formula & method & remark & result \\
\hline
gas-phase addition pathway from VOCl$_3$ + HCl to V(OH)Cl$_4$ & PW6B95-D3(BJ)//ωB97X-D3(BJ) & not checked against measurements & activation enthalpy at 298 K relative to the separated reactants on the singlet surface 103.8 kJ mol⁻¹ \\
gas-phase reaction GeH3(NEtMe) → GeH2 + HNEtMe & ωB97M-V//PBE0-D3(BJ) & not checked against measurements & single-step barrier height in enthalpy at 298 K 215.5 kJ mol⁻¹; ΔG‡ (298 K, 1 bar), one step 216 kJ mol⁻¹; ΔG‡ (500 K, 1 bar), one step 216 kJ mol⁻¹; ΔG‡ (700 K, 1 bar), one step 216 kJ mol⁻¹ \\